monoclinic Ga3Al3As2Sb4 [#6], neutral aluminum-site vacancy (site 3 of 3), pure-element reservoirs, 24-atom supercell by DFT-r2SCAN (remark: doubtful) => formation energy E_f 2.84 eV
TiNb, thin film exposing the (110) face, ≈10 Å thick, Nb → Ta substitution at the outermost Nb sites by DFT-r2SCAN => calculated energy gap 0.00 eV
Sr2In4O7N [P1], close pair by rev-vdW-DF2 (remark: doubtful: it includes the strain energy of another functional's geometry) => defect pairing energy (negative when pairing is favourable) -0.132 eV
hexagonal MoReSn2S8 [#187], substitutional aluminum impurity at the tin site, with 12.5% aluminum by r2SCAN-L => DOS within ~0.4 eV of EF 0.213 states/eV per atom
SnGeSSe3 [P21/m] by r2SCAN+D3(BJ) => calculated energy gap 0.43 eV
TiSn2S6 [P-31m] by LAK (remark: doubtful: it includes the strain energy of another functional's geometry) => formation energy -0.77 eV atom⁻¹
triclinic Y6CoBr10 [#2], (010) face, d_slab = 8.0 Å by DFT-r2SCAN => largest local spin magnetic moment μ_spin 0.320 μB
orthorhombic NbWS3Te [#25], substitutional iron impurity at the tungsten site (6-fold site), with 25% iron by r2SCAN+rVV10 => lattice parameter a 3.340 Å, b lattice parameter 12.92 Å, cell parameter along the c axis 5.758 Å, ⟨dNN⟩ (dopant site, 6-fold coordination) 2.362 Å, ΔV_atom/V_atom -0.595 %
orthorhombic LaBi2Sb2 [#63], (001) face, d_slab = 7.1 Å by DFT (LDA) => DOS within ~0.2 eV of EF 0.560 states/eV per atom
hexagonal V4ZnC2S [#187], neutral carbon-on-sulfur antisite, pure-element reservoirs, 32-atom supercell by BEEF-vdW => formation energy E_f 1.22 eV
Hf2Pt2GaBi [I-42d], (110) surface, 4.5 Å film by DFT-PBEsol => workfunction 4.11 eV
hexagonal Y3RhGa3Si2 [#189] by DFT-PBEsol (remark: without LO-TO splitting) => highest Γ-point phonon frequency 312 cm^-1